Simulation summary

1. the reaction CH2CCHCCH2* → CH2CCHCCH* + H* on Ni/Si-terminated NiSi(111): optB88-vdW//rev-vdW-DF2 (remark: the same calculation in rev-vdW-DF2 missed its lab check; the surface itself rearranges) transition-state energy relative to the adsorbed reactant 1.28 eV
2. methylated a-SiO2 representing SiOCH, with surface densities of 2.8 nm⁻² for Si-CH3 and 1.4 nm⁻² for OH, reaction O-H* + SiH2(NEt2)2 → O-SiH2(NEt2)* + HNEt2 (SiH2(NEt2)2 = bis(diethylamino)silane), 1.45 nm² supercell: rev-vdW-DF2//r²SCAN+rVV10 (remark: r2SCAN+rVV10 missed its lab check on barriers; a higher saddle may lie on the way; one patch of a glass that a learned potential made; the slab may have a lower form) surface reaction barrier starting from the adsorbed state 0.41 eV, transition-state energy relative to the separated reactants -0.55 eV
3. 2×1-reconstructed (100) face of germanium with each row consisting of identically oriented OH–Ge–Ge–H dimers, band of the bend of GeH bonded to three Ge (the higher in wavenumber of 2 such; one mode per cell) at the reacting site after the step O-H* + Hf(NMe2)4 → O-Hf(NMe2)3* + HNMe2, cell area 1.3 nm²: PBEsol (remark: the product may have lower forms) band position (harmonic approximation) 526 cm⁻¹
4. bare W(110), reaction [C4H10O3P]H* + Ru(EtCp)2 → [C4H10O3P]Ru(EtCp)* + EtCpH (Ru(EtCp)2 = bis(ethylcyclopentadienyl)ruthenium) at a full inhibitor layer of butylphosphonic acid (bound by BuPO3H2 → PC4H10O3* + ½ H2; 5.4 per nm²), 1.48 nm² cell, gas at 10 Pa: transition-state theory on optB88-vdW//r²SCAN+rVV10 (remark: not checked against measurements; from a constrained structure, not a true saddle; with estimated vibrations) log10 of the rate constant from the adsorbed state in s⁻¹ at 250 °C -53.2
5. elemental silicon, C on a lattice site, electrically neutral: r2SCAN direction-independent on-site spring constant k of carbon 13.5 eV/Å²
6. β-ZrF4(100) slab, reaction Zr* + 4 F* + 2 Hhfac(g) → Zr vacancy + ZrF2(hfac)2(g) + 2 HF(g) at a top Zr atom (originally bonded to 6 F), 1.54 nm² surface cell: RPBE//r²SCAN+rVV10 (remark: r2SCAN+rVV10 missed its lab check on which materials etch) overall reaction energy per atom removed 1.07 eV
7. TaC (Fm-3m), Pt migration by the vacancy mechanism, on C's site, paired with a vacancy of C: r2SCAN (remark: this method missed its lab check) extrinsic diffusion activation energy (fixed vacancy concentration) 3.30 eV
8. the transition state of the gas-phase reaction HfCpCl3 + Si(NH2)(OSiH3)3 → Hf(NH2)Cl3 + Si(OSiH3)3(cyclo[CHCHCHCHCH]), singlet path; second reactant: a molecular model of an amino group on oxide; surface modeled: silicon oxynitride: ωB97X-D3(BJ) (remark: another of the model's groups binds in the highest saddle, which may lie too low) imaginary-mode wavenumber (magnitude) 99 cm⁻¹, Hf–O distance for the extra bond between the two reactants 2.29 Å, Mayer bond index of the additional Hf–O bond joining the two reactants 0.33, C–Si distance for the extra bond between the two reactants 2.51 Å, Mayer bond index of the additional C–Si bond joining the two reactants 0.29, sum of Hirshfeld charges on the atoms of the first reactant -0.11 e
9. hydroxylated monoclinic ZrO2(-111), with 4.5 bridging OH per nm², HfCl4 adsorbed on a full inhibitor layer of aniline (bound by aniline + OH* → C6H6N* + H2O; 2.3 per nm²), less one molecule per cell,, 1.33 nm² cell: r²SCAN+rVV10 (remark: not checked against measurements; includes a rearrangement of the surface) molecular ΔE_ads (negative for binding) -2.91 eV
10. amorphous oxide with a metal composition of In:Ga:Zn = 10:1:1, In atom (bonded to 6 O; 2.96 Å from the defect) at interstitial H (charge -1; as H on metal; nearest metals In at 2.0 Å, In at 2.0 Å, In at 2.5 Å, In at 3.0 Å and Zn at 3.1 Å): r2SCAN (remark: such values missed their lab check, which had only other elements; a learned potential made the glass; usually not the lowest form at this charge) C_Q (e²qQ/h) of ¹¹⁵In -135 MHz, quadrupole asymmetry parameter η 0.86
11. the reaction MoO2Br2* → MoOBr2* + O* on Mo(110) precovered with 8.0 O per nm², 1.12 nm² cell: optB88-vdW//rev-vdW-DF2 (remark: this method puts whole depositions too far uphill; the layer rearranges into a higher form than its reference, and a lower one may exist; it may split as it lands) energy of reaction with all species adsorbed separately 0.02 eV
12. amorphous Si2N2O surface model with NH2, OH and NH groups at respective areal densities of 1.7, 3.4 and 3.4 nm⁻², reaction O-H* + RuO4 → O-RuO3(OH)*, A = 1.18 nm², P = 10 Pa: transition-state theory on rev-vdW-DF2//r²SCAN+rVV10 (remark: this method missed its lab check on sticking probabilities; an electron probably moves on adsorption; its edge-sharing tetrahedra may be unusually reactive; one patch of a glass that a learned potential made; the product can fall back, so it assumes a further step that takes 1 s; the slab has a lower form) log10(net TOF / s⁻¹) at 150 °C, without competing reactions -16.9, log10(net TOF / s⁻¹) at 250 °C, without competing reactions -16.2, log10(net TOF / s⁻¹) at 350 °C, without competing reactions -15.7, log10(net TOF / s⁻¹) at 450 °C, without competing reactions -15.3
13. antiperovskite Ca3TlN, r²SCAN geometry: PBEsol average Fermi velocity 4.39 ×10⁵ m/s
14. bare Cu2O(111), reaction Cu* + CH3OH(g) → Cu(OCH3)* + H* (on O) at a top Cu atom (originally bonded to 1 O), 1.24 nm² cell: HSE06-D3(BJ)//r²SCAN+rVV10 (remark: not checked against measurements; its electronic state is in doubt) reaction energy of ligand uptake 0.40 eV
15. reaction PbO2(g) → PbO(g) + O(g): ωB97M-V//ωB97X-D3(BJ) (remark: not checked against measurements) BDE(0 K) 1.58 eV
16. unsupported ultrathin film of alpha-phase Ga2O3 (corundum, R-3c) consisting of 6 cation layers parallel to (01-12), indices defined for lattice constants 5.0, 5.0, 13.4 Å, nothing adsorbed: r²SCAN on r²SCAN+rVV10 geometries (remark: not checked against measurements) E_surf (mean of both faces) 1.54 J/m2, energy relative to the bulk β (C2/m) phase 454.4 meV per cation, energy of the crystal that it was cut from relative to the bulk β (C2/m) phase 28.6 meV per cation, abs(E_vac(top face) − E_vac(bottom face)) 0.00 eV
17. polar orthorhombic (Pca21) ZrO2 with Nd on 6.25% of the cation sites and compensating vacancies on 1.56% of the O sites, (111) film at 0% biaxial strain, one quasi-random Zr30Nd2O63 cell: HSE06 on r²SCAN+rVV10 geometries (remark: not checked against measurements; 4f levels left out) calculated band-gap energy (counting any defect levels) 4.82 eV
18. solid Ga(C3H9As)Cl3 (C3H9As has SMILES C[As](C)C), 2 formula units per primitive cell of the P21/m molecular crystal: r²SCAN-D4//rev-vdW-DF2 (remark: the same calculation in rev-vdW-DF2 missed its lab check on differences between like compounds) E_sub (no ZPE or thermal corrections) 113.6 kJ/mol, molar enthalpy of sublimation at T = 298 K 108.2 kJ/mol, dispersion component (D4) of the static energy of sublimation 47.7 kJ/mol
19. rutile tin(IV) oxide (No. 136), Mg atom occupying a Sn lattice site: G0W0 from r²SCAN + r²SCAN relaxation energies (remark: the host's gap may be too narrow; the carriers probably lie mostly on the host's atoms; not converged with the cell's size; not checked against measurements) double acceptor level (−/2−) above Ev 1.14 eV
20. clean InN(10-10) surface, reaction SiH4(g) → SiH3* + H* (dissociative adsorption; SiH3 goes to the N atom and H to the In atom) at two bonded surface atoms (bare In and bare N), 1.61 nm² surface cell: transition-state theory on r²SCAN+rVV10 (remark: this method missed its lab check on barriers) common logarithm of the barrier-crossing frequency per free site, in s⁻¹, from the gas at 1 Torr and 400 °C 4.5, common logarithm of the barrier-crossing frequency per free site, in s⁻¹, from the gas at 1 Torr and 550 °C 4.3, common logarithm of the barrier-crossing frequency per free site, in s⁻¹, from the gas at 1 Torr and 700 °C 4.2, log10 of the surface reaction rate constant in s⁻¹, starting from the adsorbed state, at 400 °C 10.8, log10 of the surface reaction rate constant in s⁻¹, starting from the adsorbed state, at 550 °C 11.0, log10 of the surface reaction rate constant in s⁻¹, starting from the adsorbed state, at 700 °C 11.2
21. zinc-blende Si0.5Ge0.5, C at an interstitial site, an ordered alloy, charge +1, C2v symmetry: RPBE at r²SCAN's lattice average C–Si bond length (2 bonds of the defect C, 64-site supercell, single k-point) 1.832 Å
22. Cl-decorated Σ5(001) twist GB in fcc-Rh, 1.38 at/nm² of solute: r2SCAN (remark: this method missed its lab check) minimum segregation energy over all sites, relative to the most stable bulk Rh site (negative if bound) -1.54 eV
23. loss of Cl⁻ from ZrCl3(OAc) on gas-phase electron attachment to leave neutral ZrCl2(OAc): ωB97M-V//ωB97X-D3(BJ) (remark: not checked against measurements) 0 K thermochemical threshold energy 1.10 eV
24. the reaction Al(EtCp)Cl* → Al(EtCp)* + Cl* on Al-terminated RuAl(100): rev-vdW-DF2 (remark: this method puts whole depositions too far uphill) energy of reaction with all species adsorbed separately 0.37 eV